## amorphous InGaZnO4 of low density (5.53 g/cm³), O atom (neighbours Ga at 1.85 Å (which has 3 O), Zn at 1.94 Å (4 O), In at 2.12 Å (6 O); 2.89 Å from the defect) at an O vacancy (charge 0; the missing O was bonded to 1 In, 1 Ga and 1 Zn; nearest metals Ga at 1.6 Å, In at 1.8 Å, Zn at 1.9 Å, Zn at 3.1 Å and Zn at 3.1 Å)
r2SCAN with a full core hole results
remark: such values missed their lab check; a learned potential made the glass; includes a lasting rearrangement of the glass
shift in the O K-edge absorption threshold with respect to the same atom without the defect: -1.11 eV
O K-edge XAS centroid shift vs. the same atom in the defect-free structure: -0.21 eV